Computed values

[LAK on r2SCAN geometries] amorphous In-Ga-Zn oxide (In:Ga:Zn = 2:1:2), O atom (bonded to 2 In and 1 Ga; 3.07 Å from the defect) at an O vacancy with one H 3.5 Å away (charge -1; as H on metal; the missing O was bonded to 2 In and 1 Zn; the metals nearest to the vacant site are In at 1.6 Å, Zn at 1.7 Å, Zn at 1.8 Å, In at 3.6 Å and Zn at 4.0 Å) (remark: such values missed their lab check; a learned potential made the glass; metals trap two of the electrons, and in HSE06 such forms are almost never as stable as charge +1): ¹⁷O quadrupolar coupling constant C_Q = 3.39 MHz
[r2SCAN+rVV10] a free-standing (112) film of 8 cation layers cut from tetragonal (P42/nmc) HfO2, indexed on a 3.6 × 3.6 × 5.2 Å cell, with 1 × (O added as a peroxide) on each face per 36 Å² cell (remark: not checked against measurements): CN_eff (cation layer 1 from the surface, two-face average) = 5.8, CN_eff (cation layer 2 from the surface, two-face average) = 6.7, CN_eff (cation layer 3 from the surface, two-face average) = 7.3, CN_eff (cation layer 4 from the surface, two-face average) = 6.4
[LAK on r2SCAN geometries] amorphous In2O3, O atom (bonded to 3 In; 2.92 Å from the defect) at an O vacancy with one H 3.8 Å away (charge -1; as H on metal; the missing O was bonded to 3 In; the metals nearest to the vacant site are In at 1.8 Å, In at 1.9 Å, In at 2.2 Å, In at 3.5 Å and In at 3.5 Å) (remark: such values missed their lab check; a learned potential made the glass; it may ionize in a larger cell; metals trap two of the electrons, and in HSE06 such forms are almost never as stable as charge +1): ¹⁷O quadrupolar coupling constant C_Q = 4.80 MHz
[r2SCAN+rVV10] α-cristobalite SiO2(101) with 4.9 single silanols per nm², band of the bend of OH bonded to Mg and Si (mixed with the motion of the slab's own bonds; one mode per cell) at the reacting site after the step Mg-O-H* + Hf(NMe2)4 → Mg-O-Hf(NMe2)3* + HNMe2 (earlier: MgCp2 binds at O-H and loses Cp as CpH, then H2O replaces the grafted group's Cp with OH, releasing CpH), 1.6 nm² cell (remark: such values missed their lab check in r2SCAN+rVV10; the product may have lower forms): wave number (harmonic) = 1033 cm-1
[ωB97M-V/SMD//B3LYP-D4] aqueous oxidation of the Ge-H bond of Ge(GeH3)3-H (a germanium cluster model) by H2O2 with HF, concerted oxidation pathway, 3 extra explicit waters, 1 mol L⁻¹ pre-associated etchant (remark: this method missed its lab check; B3LYP-D4 and ωB97M-V disagree, so the saddle may be misplaced; probably too high, as this functional overestimates saddles with a long O-O bond; ωB97M-V's barriers for Ge and SiGe are far above those from measured etch rates): contribution of the gas-phase electronic energy to Δ‡G at T = 25 °C = 106.4 kJ mol⁻¹, continuum solvation contribution to the Gibbs energy of activation at 25 °C = -9.2 kJ mol⁻¹, zero-point correction to the Gibbs free energy barrier at 25 °C = -9.1 kJ mol⁻¹, thermal enthalpy term ΔH‡_therm of the Gibbs energy of activation at 25 °C = 2.6 kJ mol⁻¹, ΔG‡ − ΔH‡ at 25 °C (entropic term, −TΔS‡) = 48.9 kJ mol⁻¹
[HSE06 hybrid DFT] Al3InP4 [P-43m], W_Al defect, ordered phase of the alloy (remark: a charge may not be stable): upper limit of the stable charge-state range = 2 e
[ωB97M-V/SMD//B3LYP-D4] fifth transition state in the aqueous cleavage of the Si-O bond of SiF3-OSiH3 (a cluster model of SiO2) by OH⁻, 6 further explicit waters, etchant at 1 mol/L, associative path; at this point: Si-O breaks: Si–O(leaving group) Wiberg bond index = 0.14, IAO-derived charge of the silicon center = 1.97 e, IAO atomic charge on the departing O atom = -0.89 e
[r2SCAN meta-GGA] gallium zinc oxide (amorphous, 1 Ga per 1 Zn), Ga atom (bonded to 4 O; 2.36 Å from the defect) at an O vacancy holding two H (charge +2; as one H on metal and a hydroxyl; the missing O was bonded to 2 Ga and 1 Zn; nearest metals Zn at 1.7 Å, Ga at 1.8 Å, Ga at 3.0 Å, Ga at 3.1 Å and Ga at 3.6 Å) (remark: not checked against measurements; a learned potential made the glass; includes a lasting rearrangement of the glass; without the cell's charged background, about 0.2 eV higher per unit of positive charge; with the core hole its sign may differ): initial-state Ga 1s core-level binding energy shift relative to the Ga average in the defect-free film = 0.00 eV, initial-state Ga 1s core-level shift (CLS) from the same atom's binding energy in the pristine structure = 0.18 eV
[TASK on r2SCAN+rVV10 geometries] shorted capacitor of wurtzite Al0.67Sc0.33N (0001) on Pt(111) and under Hf-ended HfN(111), 8 cation planes thick, ordered alloy with zigzag chains of the rarer cation, fcc Pt and rock-salt HfN strained to fit the film, abrupt single-domain model, at the bottom electrode (remark: the same calculation in r2SCAN+rVV10 missed its lab check; includes any change in the interface's bonding): switching-induced shift of the electron injection barrier (P away from minus toward the electrode) = -0.63 eV
[HSE06 on r2SCAN geometries] amorphous In-Ga-Zn oxide (In:Ga:Zn = 1:3:6), Ga atom (with a share of the trapped electrons; neighbours O at 1.86, 1.87 and 1.88 Å; nearest metal Zn at 2.58 Å; 1.71 Å from the defect) at an O vacancy with one H 2.9 Å away (charge -1; as H on metal; the missing O was bonded to 1 Ga and 3 Zn; the metals nearest to the vacant site are Zn at 1.7 Å, Ga at 1.7 Å, Zn at 1.7 Å, Zn at 2.6 Å and Zn at 2.9 Å) (remark: such values missed their lab check; a learned potential made the glass; metals trap two of the electrons, and in HSE06 such forms are almost never as stable as charge +1): ⁷¹Ga C_Q = -8.3 MHz, quadrupolar asymmetry = 0.50
[rev-vdW-DF2] otherwise H-covered Si(001)-2×1, band of the Si-Cl stretch of Cl bonded to Si (mixed with the motion of the slab's own bonds; rock of SiH3 bonded to Si; one mode per cell) at the reacting site after the step SiH3Cl(g) → SiH3* + Cl* (at the two atoms of one dimer (bare Si and bare Si)), 2.4 nm² cell (remark: the product may have lower forms): bond length averaged over the stretching bonds = 2.107 Å
[HSE06 on r2SCAN geometries] amorphous In-Zn oxide (In:Zn = 5:1), O atom (bonded to 4 In; 2.92 Å from the defect) at an O vacancy holding one H (charge +1; as H on metal; the missing O was bonded to 3 In; nearest metals In at 2.1 Å, In at 2.3 Å, In at 2.4 Å, Zn at 3.1 Å and In at 3.8 Å) (remark: such values missed their lab check; a learned potential made the glass): ¹⁷O quadrupolar coupling constant C_Q = 1.31 MHz
[RPBE on r2SCAN+rVV10 geometries] single V atom on free-standing ML 1H-MoTe2 with one empty Te column (remark: not checked against measurements; leaving the opening costs more): penetration barrier through the sheet from the landing site = 0.87 eV
[DD-RSH-CAM] rutile magnesium difluoride, Br_F defect (remark: a charge may not be stable): ZPL (e⁻ capture at q = +1) = 8.80 eV, lattice relaxation energy for electron capture by the +1 charge state = 1.54 eV, ⟨ħω⟩ (e⁻ capture, initial q = +1) = 60 meV, S (Huang–Rhys, lower bound) for e⁻ capture at q = +1 = 25.9, classical electron capture barrier ΔEb (initial charge +1) = 8.55 eV, Eem (radiative e⁻ capture, initial charge +1) = 7.26 eV
[HSE06 at r2SCAN's lattice] cadmium(II) telluride (CdTe), V_Cd-H_i, charge +1, Cs symmetry, local vibrational mode: the highest of 3 found about its light atoms, mainly a stretch of Te-H: harmonic vibrational frequency (64-site supercell, single k-point) = 2090 cm-1
[ωB97M-V/SMD//B3LYP-D4] aqueous cleavage of the Si-N bond of SiCl(OH)2-NHSiH3 (a cluster model of nitride with leftover Cl) by water (helped by NH3), associative pathway, 3 additional explicit waters, etchant concentration 1 mol/L (remark: this method missed its lab check): G_rel of the product complex (25 °C, reference: infinitely separated reactants) = -21.5 kJ mol⁻¹
[RPBE//rev-vdW-DF2] reaction MoO2(acac)2* → MoO2(CH3C(O)CHC(CH2)O)(acac)* + H* on Mo(321) precovered with 7.8 O per nm², 1.67 nm² cell, acac: acetylacetonate: Ea from the adsorbed reactant = 1.50 eV, transition-state level on the energy profile, with the gas-phase reactant as zero = 0.67 eV
[RPBE//rev-vdW-DF2] the reaction cyclo[C(CH)CHCHCHCH]* → cyclo[CCHCHCHCH]* + CH* on Si-terminated HfSi(210) (axes b < c < a) (remark: not checked against measurements): reaction energy with each species adsorbed separately = -0.24 eV
[ωB97M-V//ωB97X-D3(BJ)] the gas-phase oxidative addition Ir(EtCp)(CO) + CH4 → IrH(EtCp)(CH3)(CO) (remark: this method missed its lab check on transition metals' reaction enthalpies; strong spin-orbit coupling is left out): ΔrH(298 K) = -162.2 kJ mol⁻¹, reaction Gibbs free energy (T = 100 °C, p = 1 bar) = -100.0 kJ mol⁻¹, reaction Gibbs free energy (T = 200 °C, p = 1 bar) = -83.7 kJ mol⁻¹, reaction Gibbs free energy (T = 300 °C, p = 1 bar) = -67.5 kJ mol⁻¹, reaction Gibbs free energy (T = 400 °C, p = 1 bar) = -51.7 kJ mol⁻¹
[B3LYP-D4/C-PCM] second transition state in the aqueous cleavage of the Si-H bond of SiH(SiH3)2-H (a cluster model of silicon) by HF, 6 further explicit waters, etchant at 1 mol/L, associative path; at this point: Si-H breaks and H transfer: d(Si–H) for the bond to the leaving group = 1.844 Å, magnitude of the imaginary vibrational frequency = 1020 cm-1
[DD-r2SCAN] alpha-quartz germanium(IV) oxide [P3_121], Mg_Ge defect, most favourable atomic arrangement for each defect charge (remark: not checked against measurements): (-/2-) defect level above the top of the valence band = 4.21 eV, pressure coefficient of the (-1/-2) charge transition level with respect to the valence band edge = -23 meV/GPa, pressure coefficient of the (-1/-2) transition level relative to the conduction band, as depth below the CBM = 70 meV/GPa
[HISS] rhombohedral lanthanum aluminium oxide, Cu_Al defect, N↑ − N↓ equivalent to 1 μB at q = -1 and 0 μB at q = -2 (remark: such barriers missed their lab check, and real ones can be far lower): classical electron trapping barrier from configuration-coordinate potential energy curves, defect charge -1 before capture = 0.00 eV, Marcus barrier for electron capture in charge state -1 = 0.00 eV
[transition-state theory on RPBE with r2SCAN+rVV10's prefactor] a single Co adatom on Ru(0001) with Mo in a quarter of its top layer (remark: not checked against measurements; the added element's arrangement is assumed): jump rate per path along the easiest diffusion direction at 25 °C = 1.3e+07 s⁻¹, jump rate per path along the easiest diffusion direction at 100 °C = 1.5e+08 s⁻¹, jump rate per path along the easiest diffusion direction at 250 °C = 2.6e+09 s⁻¹, jump rate per path along the easiest diffusion direction at 400 °C = 1.2e+10 s⁻¹
[rev-vdW-DF2] the reaction CH3CHCH2* → CH2CHCH2* + H* on Si-terminated IrSi(011) (axes b < a < c) precovered with 5.1 Cl per nm², 1.57 nm² cell (remark: the layer rearranges into a higher form than its reference, and a lower one may exist): TS C···H distance (bond cleavage) = 1.43 Å, magnitude of the TS imaginary frequency with the slab atoms held fixed = 643 cm-1, q_Bader(ads) at the TS = -0.23 e, ΔZPE‡ (forward) = -0.17 eV